DFT results

When PtHfS2Se2 (P3m1, #156) is calculated with r2SCAN+D3(BJ), the theoretical band-gap energy is 0.7 eV. When TaSiCSn (P3m1, #156) is calculated with GGA-PBEsol, the formation energy per atom is 0.6 eV/atom. When molybdenum mononitride (P6_3mc, #186) is calculated with SevenNet-l3i5 (machine-learned potential), the C44 is 24.66 GPa, the ν (Hill average) is 0.413, the polycrystalline longitudinal elastic wave velocity v_l is 6.431 km/s, the v_t (polycrystal) is 2.469 km/s and the θ_D from the mean sound velocity is 363.7 K. When Sr3Bi4 (Fdd2) is calculated with GGA-PBEsol, the theoretical band-gap energy is 0.0 eV. When Y3Ga4N7 (C2/m) is calculated with r²SCAN, the atomic volume is 12 Å^3/atom. We ran PET-OMat-S (machine-learned potential) on IrCoMo6 (Pm-3, #200) and found that its atomic volume is 15 Å^3/atom. We ran GGA-PBE on MnCoSn2O6 (R3) (+3% biaxial strain in the (0001) plane, other dimensions held) (remark: not the ground state) and found that its largest single-site spin moment (m_max) is 4.425 Bohr magnetons and its mean biaxial stress (tension positive) is 10.65 GPa. When Al2AgCo (P4/mmm, #123) is calculated with LDA, the N(E) within ~0.2 eV of E_F is 0.465 states/eV per atom, the mean Fermi speed is 4.923 10⁵ m/s, the spin polarization near E_F is -5.73 % and the largest single-site spin moment (m_max) is 0.379 Bohr magnetons. We ran r²SCAN on AlZnRe2Mo2 (Cm, #8) (+3.6% biaxial strain in the (100) plane) and found that its N(E) within ~0.2 eV of E_F is 0.590 states/eV per atom. We ran vdW-DF-cx on SnWS4 (P-3m1, #164) (on the lattice of WReS4) and found that its N(E) within ~0.4 eV of E_F is 0.326 states/eV per atom. When Cu2SnP2Cl2 (Fmm2) is calculated with PBE+D3(BJ), the lattice constant a is 6.112 angstrom, the unit cell dimension b is 7.871 angstrom, the cell parameter along the c axis is 11.98 angstrom, the mass per unit volume is 4.364 g/cm3, the average nearest-neighbour interatomic distance is 2.333 angstrom and the minimum first-shell coordination distance d_min of P is 2.128 angstrom. When CuHFCl (R3m, #160) (+2% biaxial strain in the (0001) plane, other dimensions held) is calculated with r2SCAN+D4, the E_strain is 4.053 meV atom⁻¹ and the mean biaxial stress (tension positive) is 1.860 GPa. When α′-Ag3In (Pm-3m) is calculated with rVV10, the ν (Hill average) is 0.385, the polycrystalline longitudinal elastic wave velocity v_l is 3.331 km/s, the v_t (polycrystal) is 1.439 km/s and the θ_D from the mean sound velocity is 180.2 K. When Bi2SbS3 (P-3m1) (at 2 GPa) is calculated with LDA, the lattice constant a is 4.372 angstrom, the cell parameter along the c axis is 8.097 angstrom, the mass per unit volume is 7.879 g/cm3, the average nearest-neighbour interatomic distance is 2.853 angstrom, the minimum first-shell coordination distance d_min of Sb is 2.836 angstrom and the maximum first-shell bond length around antimony is 2.836 angstrom. When PtIrNbW (Pmm2, #25) (on the lattice of WMoIrPt) is calculated with revPBE, the N(E) within ~0.2 eV of E_F is 0.671 states/eV per atom and the mean Fermi speed is 4.536 10⁵ m/s. We ran PET-MAD-S 1.6+D3(BJ) (machine-learned potential) on ordered Sn0.5Ge0.5O2 (Cmmm, #65) (+1.6% uniaxial strain along [100]) and found that its atomic volume is 11 Å^3/atom.